Mn2BeLi5N3S (Pc); DFT-r2SCAN; largest atom-resolved magnetic moment 3.49 μB; volume magnetization μ0M 0.00 T
V4Cu3O12 (Im-3); DFT-r2SCAN; formation enthalpy -1.96 eV per atom